Calculations on MoNbCN (P21/m) with HISS yield a calculated band gap of 0.0 eV.
With SCAN+rVV10, we obtain for trigonal AcLi<sub>2</sub>NaP<sub>2</sub> (P-3m1) (remark: doubtful: the cell isn't fully relaxed) a hole conductivity effective mass (directional harmonic mean) of 0.447 m₀.